Computed values

## orthorhombic TlAgCu2Br4 (space group I222)
HSE06 results
calculated Eg: 3.3 eV

## Na3Fe5O9 (space group C2/c)
HSE06 results
calculated Eg: 3.6 eV

## monoclinic RaCmCl5 (space group C2/c)
r2SCAN+rVV10 results
calculated Eg: 3.6 eV

## tetragonal Ba2Au4GaSn3 (space group P-4m2)
r2SCAN results
calculated Eg: 0.0 eV